Calculated properties

1. Fe₆CoAl (space group P4/mmm, tetragonal): r²SCAN bulk modulus B_0 174 GPa